In the lab, bulk TlBr (Pm-3m) shows a band gap of 2.8 eV. Calculations on a 2D sheet of orthorhombic TlBr (Cmcm, No. 63) (4-layer slab) with DFT-HSE06 yield a calculated band gap of 2.94 eV. Experimentally, WO2 (P21/c) has a work function of 4.95 eV. Calculations on a (110)-oriented surface of cubic WO$_{2}$ (Fm$\bar{3}$m, No. 225) (thickness t = 3.5 Å) with DFT-PBEsol yield a work function of 3.79 eV. With rVV10, we obtain for a 2D sheet of orthorhombic ZrSSe (Pmn2$_{1}$, No. 31) (3-layer slab) a calculated smallest direct gap of 0.692 eV. With DFT-PBEsol, we obtain for the neutral tantalum vacancy in orthorhombic V$_{2}$TaSi$_{6}$ (C222, No. 21) (supercell size: 36 atoms, reference: pure elements) a formation energy of 3.33 eV.